First-principles data

crystal & space group & method & bulk modulus [GPa] \\
\hline
BaCuSn & Imm2 & PBEsol & 42 \\